First-principles data

HSE06 predicts that the (001) surface of CrPd2Au6 in C2/m (12.1 Å film) (remark: not the ground state) has a total magnetic moment per atom of 0.50 μB/atom.

LDA+U predicts that a Mn substitutional on Sn (MnSn) in LN-type zinc metastannate (1 in 8) has a cell spin magnetic moment of 3 μB and a largest on-site spin moment of 3.058 μB.

r²SCAN predicts that the (110) RbNa2Bi surface in Fm-3m (14.1 Å film) has an IP of 3.03 eV.

LDA+U gives Cu substituting for Al in MgAl2O4 spinel in Fd-3m (1 in 16) a cell spin magnetic moment of 2 μB and a largest on-site spin moment of 0.894 μB.

PBEsol+DMFT predicts that a Ni substitutional on Ge (NiGe) in chalcopyrite cadmium germanium phosphide in I-42d (1 in 8) has a max. long-lived d moment (PM state) of 0.126 μB and a max. instantaneous d moment of 0.885 μB.

HSE06 predicts that neutral antisite Au on the Sn sublattice (AuSn) in AuCu4Sn in F-43m (24-atom cell, from the pure elements) (remark: doubtful: it includes the strain energy of another functional's geometry) has an E_form of 0.04 eV.

PBEsol predicts that MnAu3 in I4/mmm (remark: without LO-TO splitting) has a highest optical phonon frequency at Γ of 171 cm-1.

PET-MAD-S 1.6 (machine-learned potential) gives Sc3TiIr4 in P4/mmm a formation energy from the elements of -1.09 eV/atom.

PBEsol gives a neutral missing Pd atom (VPd) (site 4 of 4) in Cr2Pd9Sb in P4/mmm (24-atom cell) an electronic DOS in a window of about ±0.4 eV centered on the Fermi energy of 0.960 states/eV per atom, a spin polarization near EF of 49.61 %, a cell spin magnetic moment of 12.05 μB and a largest on-site spin moment of 3.025 μB.

SevenNet-l3i5 (machine-learned potential) gives a neutral Ca-on-Sn antisite in Ca2ZnSn in P4/mmm (32-atom cell, from the pure elements) an E_form of 1.38 eV.

PBEsol+DMFT gives the (110) FePdAl2 surface in P4/mmm (8.3 Å film) a max. long-lived d moment (PM state) of 1.150 μB, a max. instantaneous d moment of 1.971 μB and a quasiparticle mass renormalisation of 1.989.

r²SCAN predicts that Mg3SnSTeSe2 in Cm has a formation energy from the elements of -1.06 eV/atom.

r²SCAN gives a neutral missing Nb atom (VNb) (next to 3 Cu, 1 Ru and 4 W) in Nb4W2RuCu in R-3m (32-atom cell, from the pure elements) an E_form of 3.51 eV.

PET-OMAD-S (machine-learned potential) gives a (111) slab of cesium hexabromotungstate(IV) in Fm-3m (18.3 Å film) a surface energy σ of 0.07 J/m2.

r²SCAN predicts that the (110) magnesium pyrovanadate surface in C2/m (15.1 Å film) has an electron affinity of 4.73 eV.

PBEsol+U predicts that a Cu substitutional on In (CuIn) in corundum-type indium(III) oxide (25% Cu) has a cell spin magnetic moment of 2 μB and a largest on-site spin moment of 0.901 μB.